Computed values

wurtzite zinc monoxide [No. 186], Ag dopant on a Zn site neighboring a N dopant on an O site (Ag_Zn–N_O), charge -1, C3v symmetry, atom: the defect's N, with 3 Zn and 1 Ag as neighbours
functional: r2SCAN meta-GGA
on-site force constant along the stiffest axis (all other atoms fixed): 17.9 eV/Å²
middle eigenvalue of the on-site force-constant matrix with all other atoms held fixed: 17.9 eV/Å²
on-site force constant along the softest direction (all other atoms fixed): 8.98 eV/Å²

BN [F-43m], C on N's site next to a vacancy of B, charge -1, nearly C3v symmetry, atom: the defect's C, with 3 B as neighbours
functional: r2SCAN meta-GGA
on-site force constant along the stiffest axis (all other atoms fixed): 43.7 eV/Å²
middle eigenvalue of the on-site force-constant matrix with all other atoms held fixed: 41.3 eV/Å²
on-site force constant along the softest direction (all other atoms fixed): 15.0 eV/Å²

4H-carborundum, Cl dopant on a C site neighboring a P dopant on a Si site (Cl_C–P_Si), 4H polytype, charge 0, Cs symmetry, atom: the defect's P, with 3 C and 3 Si as neighbours
functional: r2SCAN meta-GGA
on-site force constant along the stiffest axis (all other atoms fixed): 31.7 eV/Å²
middle eigenvalue of the on-site force-constant matrix with all other atoms held fixed: 31.4 eV/Å²
on-site force constant along the softest direction (all other atoms fixed): 17.2 eV/Å²

ordered Hf0.5Zr0.5O2 [No. 7], N dopant on an O site neighboring an Y dopant on a Zr site (N_O–Y_Zr), polar orthorhombic phase, Hf and Zr in alternate (001) planes, charge +2, at a 3-fold site of O, C1 symmetry, atom: the defect's N, with 2 O and 2 Hf as neighbours
functional: r2SCAN meta-GGA
remark: the structure may be metastable in r2SCAN
on-site force constant along the stiffest axis (all other atoms fixed): 33.7 eV/Å²
middle eigenvalue of the on-site force-constant matrix with all other atoms held fixed: 17.0 eV/Å²
on-site force constant along the softest direction (all other atoms fixed): 15.3 eV/Å²

wurtzite aluminium nitride [No. 186], Li dopant on an Al site neighboring the H interstitial (Li_Al–H_i), charge +1, Cs symmetry, atom: the defect's H, with 1 N and 1 Li as neighbours
functional: r2SCAN meta-GGA
remark: the ground state's spin is unsure
on-site force constant along the stiffest axis (all other atoms fixed): 42.1 eV/Å²
middle eigenvalue of the on-site force-constant matrix with all other atoms held fixed: 2.05 eV/Å²
on-site force constant along the softest direction (all other atoms fixed): 1.99 eV/Å²
EZP(H) − EZP(D) in the harmonic approximation: 85 meV

rhombohedral lanthanum aluminum oxide, N dopant on an O site neighboring a N dopant on an O site (N_O–N_O), charge 0, C1 symmetry, atom: the other of the defect's two N, with 1 N, 1 Al and 2 La as neighbours
functional: r2SCAN meta-GGA
on-site force constant along the stiffest axis (all other atoms fixed): 22.1 eV/Å²
middle eigenvalue of the on-site force-constant matrix with all other atoms held fixed: 13.5 eV/Å²
on-site force constant along the softest direction (all other atoms fixed): 8.48 eV/Å²

bixbyite yttrium(III) oxide, Hf dopant on an Y site neighboring an O interstitial (Hf_Y–O_i), charge -2, C1 symmetry, atom: the defect's O, with 1 Hf, 3 Y and 6 O as neighbours
functional: r2SCAN meta-GGA
on-site force constant along the stiffest axis (all other atoms fixed): 18.4 eV/Å²
middle eigenvalue of the on-site force-constant matrix with all other atoms held fixed: 14.9 eV/Å²
on-site force constant along the softest direction (all other atoms fixed): 10.5 eV/Å²

alpha-beryllium monoxide, B dopant on a Be site neighboring a F dopant on an O site (B_Be–F_O), charge +1, Cs symmetry, atom: the defect's B, with 3 O as neighbours
functional: r2SCAN meta-GGA
on-site force constant along the stiffest axis (all other atoms fixed): 24.4 eV/Å²
middle eigenvalue of the on-site force-constant matrix with all other atoms held fixed: 23.0 eV/Å²
on-site force constant along the softest direction (all other atoms fixed): 21.8 eV/Å²

hexagonal gallium mononitride, Sc dopant on a Ga site neighboring a N interstitial (Sc_Ga–N_i), charge -1, C1 symmetry, atom: the defect's N, with 1 N, 2 Ga and 1 Sc as neighbours
functional: r2SCAN meta-GGA
remark: the structure may be metastable in r2SCAN
on-site force constant along the stiffest axis (all other atoms fixed): 46.8 eV/Å²
middle eigenvalue of the on-site force-constant matrix with all other atoms held fixed: 20.4 eV/Å²
on-site force constant along the softest direction (all other atoms fixed): 7.66 eV/Å²

hafnium dioxide (HfO2) [No. 29], C dopant on an O site (C_O), charge -2, at a 4-fold site of O, C1 symmetry, atom: the defect's C, with 4 Hf as neighbours
functional: r2SCAN meta-GGA
on-site force constant along the stiffest axis (all other atoms fixed): 29.6 eV/Å²
middle eigenvalue of the on-site force-constant matrix with all other atoms held fixed: 22.4 eV/Å²
on-site force constant along the softest direction (all other atoms fixed): 19.8 eV/Å²